PET-OMAD-S+D3(BJ) (machine-learned potential) run on Au2S2SnTe [Cmc2_1, orthorhombic] (remark: doubtful: it relaxed to a cell whose proportions differ from the given one's by over 8%) finished: formation energy = -0.08 eV/atom